Simulation summary

In2Sb4Te9 [Cm], sheet, 2 layers | r2SCAN+D3(BJ) | m$_{h}$* (harmonic average over directions) 0.393 m0
GaB$_{2}$P$_{3}$ [Imm2] | r2SCAN meta-GGA | m$_{h}$* (harmonic average over directions) 0.270 m0
ScY$_{2}$N$_{3}$ [Immm] | MS-PBEl | m$_{h}$* (harmonic average over directions) 0.376 m0
UO$_{2}$F$_{2}$ [R-3m] | r2SCAN+D3(BJ) | m$_{h}$* (harmonic average over directions) 4.095 m0
SbTeCl [P3m1], sheet, 1 layer | LDA+SOC | m$_{h}$* (harmonic average over directions) 0.998 m0
CaNa$_{2}$Br$_{4}$ [C2/m] | DFT (PBEsol) (remark: doubtful) | m$_{h}$* (harmonic average over directions) 2.678 m0 | polycrystalline P-wave velocity 2.860 km/s | polycrystalline transverse sound velocity 1.440 km/s | Debye temperature derived from elastic moduli 155.1 K
ordered Ba$_{0.5}$Sr$_{0.5}$TaNO$_{2}$ [Cm] | r2SCAN meta-GGA | m$_{h}$* (harmonic average over directions) 0.387 m0 | median ħω of optical transitions 5.577 eV
CuP$_{2}$BiSe$_{6}$ [R-3], nanosheet, number of layers: 1 | rev-vdW-DF2 | m$_{h}$* (harmonic average over directions) 0.912 m0
GaAgP$_{2}$S$_{6}$ [C2] | PBEsol+D3(BJ) | m$_{h}$* (harmonic average over directions) 0.844 m0
Cs2PbSbH [P21/m] | rMS-RPBEl | m$_{h}$* (harmonic average over directions) 0.678 m0
ordered Sr$_{0.5}$Ca$_{0.5}$AgO$_{2}$ [P-1] | N12-SX | m$_{h}$* (harmonic average over directions) 0.690 m0
In3Ga5Se4S4 [Pm] | rVV10 | m$_{h}$* (harmonic average over directions) 0.164 m0 | VRH shear modulus G 16.47 GPa | Young's modulus (Voigt–Reuss–Hill average) 41.81 GPa | Voigt-Reuss-Hill Poisson ratio ν$_{VRH}$ 0.269